| Formula | Case | Theory | Remark | O 1s core-level binding energy (CLBE, from the surface's pre-adsorption vacuum level, aligned to one measured peak) [eV] | E_B(O 1s) − E_B(substrate O 1s) [eV] | Initial-state component of the O 1s binding energy shift with respect to the substrate line [eV] | Final-state term of ΔE_B(O 1s) relative to the substrate peak [eV] |
|---|---|---|---|---|---|---|---|
| dried amorphous SiO2 substrate with exposed, strained silicon sites and 1.4 × 10¹⁴ free OH groups per cm² | surface O atom (bonded to Si, and to W of the adsorbate; 0.8 Å below the adsorbate-free surface's top heavy atom) beside reacted WF6 (split into F5W (on O) and F (on Si)), coverage 0.69 × 10¹⁴ cm⁻² | r2SCAN ΔSCF on r2SCAN+rVV10 geometries | its lab check passed, but had no case like this; one small patch, and a learned potential made the glass; the surface is metastable, as it has a lower form; other products may be lower | 538.56 | 0.39 | 1.18 | -0.79 |